DFT results

[DFT-r2SCAN] PbSn3 (P-4m2, No. 115): volume = 37.0 Å³/atom
[r²SCAN+rVV10] BiHgPt2 (P-6m2, No. 187): volume = 21.2 Å³/atom
[HSE06+D3] MoSeTe (P-3m1, No. 164): volume = 20.8 Å³/atom
[r²SCAN+rVV10] K2N4NiO12 (Cc, No. 9): volume = 13.3 Å³/atom
[DFT-r2SCAN] Au8La6Zn3 (Pm, No. 6), no spin: volume = 24.7 Å³/atom
[DFT-PBEsol] C5TaTi5 (C2/m, No. 12): volume = 11.0 Å³/atom
[r²SCAN+rVV10] HfO5Te (C2/c, No. 15): volume = 12.4 Å³/atom
[rev-vdW-DF2] lanthanum tritelluride (LaTe3) (Cmcm, No. 63): volume = 32.1 Å³/atom
[DFT-r2SCAN] C5HfZr5 (Cm, No. 8): volume = 14.2 Å³/atom
[r²SCAN+rVV10] Al2Ba3N4 (Pnna, No. 52): volume = 17.5 Å³/atom
[DFT-r2SCAN] Zn2VO4 (Imma): volume = 10.5 Å³/atom
[DFT-r2SCAN] rock-salt magnesium selenide (Fm-3m, No. 225): volume = 20.4 Å³/atom